Calculated properties

| compound | symmetry | system | method | remark | result |
|---|---|---|---|---|---|
| TiVO₄ | #51 | (110) slab, 6.6 Å thick layer | WC | - | N(E) within ~0.2 eV of E_F 0.289 states/eV per atom; spin polarization near the Fermi level 87.12 %; maximum spin magnetic moment on a single atom 1.369 μB |
| CdBe2S3 | Cc | - | MS0 | doubtful: it includes the strain energy of another functional's geometry | formation energy -0.99 eV/atom |
| Rb₂PdO₂ | #36 | (010) slab, 5.6 Å thick layer | HSE06 | - | E_vac − E_CBM 0.55 eV |
| Ga4AlPSb4 | R3m | (11-20) surface, 6.4 Å film | PBEsol | doubtful: the gap is so narrow that the bands may be crossed or inverted | calculated energy band gap 0.03 eV |
| Sc₄ZrRh₅ | #123 | tantalum atom occupying a zirconium lattice site (Ta(Zr)), 1 of 4 replaced | vdW-DF3-opt1 | - | N(E) within ~0.4 eV of E_F 0.618 states/eV per atom |
| CoPt₂Cu₂ | #160 | (11-20) slab, 8.0 Å thick layer | r2SCAN | - | net magnetization 0.49 μB/atom |
| LiSc₂BiO₆ | #146 | - | HISS | - | C13 60.04 GPa; C33 175.8 GPa; C44 61.86 GPa; ν_VRH 0.265 |
| ScNbRuRh | #216 | - | vdW-DF2 | - | N(E) within ~0.4 eV of E_F 0.826 states/eV per atom |
| β-Al₂TiO₅ | - | zinc atom occupying an aluminum lattice site (Zn(Al)), 1 of 12 replaced | HISS | - | calculated largest energy gap near the Fermi level 3.948 eV; calculated energy separation between the highest filled and lowest empty states 1.460 eV; net spin magnetic moment per cell 1 μB; maximum spin magnetic moment on a single atom 0.416 μB |
| MgInCl₃ | #221 | selenium atom occupying a chlorine lattice site (Se(Cl)), 1 of 24 replaced | LDA | doubtful: the cell's symmetry or starting geometry may have kept it from a lower structure | calculated largest energy gap near the Fermi level 2.667 eV; calculated energy separation between the highest filled and lowest empty states 0.000 eV |
| SnGe₅ | #1 | bismuth atom occupying a tin lattice site (Bi(Sn)) (site 2 of 2), 1 of 6 replaced | MACE-MPA-0 (machine-learned potential) | - | ΔE_sub 0.63 eV |
| RuCoZn₆ | #25 | - | r2SCAN | - | calculated energy band gap 0.00 eV |
| anti-rutile Ti₂N | - | - | LDA | - | N(E) within ~0.4 eV of E_F 0.528 states/eV per atom |
| HfSi₂O₆ | #15 | tin atom occupying a silicon lattice site (Sn(Si)), 25% Sn doping | DD-r2SCANH | - | calculated largest energy gap near the Fermi level 7.931 eV; calculated energy separation between the highest filled and lowest empty states 7.931 eV |
| CrAl5 | C2/c | - | PBEsol | - | unit-cell parameter a 8.371 Å; length of lattice vector b 4.833 Å; length of lattice vector c 9.015 Å |
| RuAgF₆ | #163 | oxygen atom occupying a fluorine lattice site (O(F)), 8.33% O doping | TM | - | net spin magnetic moment per cell 3 μB; maximum spin magnetic moment on a single atom 2.011 μB |
| Cs₂SiH₆ | #164 | - | r2SCAN | - | volume 16.1 Å^3/atom |
| W₃Mo₂S₆Se₄ | #8 | nanosheet, number of layers: 1 | PET-OMat-S+D3(BJ) (machine-learned potential) | - | formation energy -0.73 eV/atom |
| Ti5P3 | P63/mcm | neutral H interstitial, 32-atom cell, P-rich | r2SCAN | - | formation enthalpy -0.42 eV |
| AuBe5-type UNi₅ | - | neutral interstitial hydrogen (Hᵢ), 24-atom simulation cell, Ni-rich chemical potentials | SevenNet-l3i5 (machine-learned potential) | - | formation enthalpy -0.03 eV |
| ScAl₂Si | #119 | neutral vacant aluminum site (Va(Al)) (site 2 of 2), 36-atom cell, chemical potentials of the pure elements | PET-MAD-S 1.6 (machine-learned potential) | - | formation enthalpy 1.53 eV |
| SrPbSSe | R3m | - | PBEsol | - | volume 27.7 Å^3/atom |
| La₆NbO₁₂ | #148 | - | MACE-MPA-0 (machine-learned potential) | - | VRH shear modulus G 41.45 GPa; polycrystalline Young's modulus (Hill) 110.3 GPa; C11 167.1 GPa; C12 92.16 GPa; C13 71.79 GPa; C33 173.5 GPa |
| Ti₄O₅ | #87 | niobium atom occupying a titanium lattice site (Nb(Ti)), 1 of 16 replaced | r2SCAN | - | ΔE_sub 1.80 eV |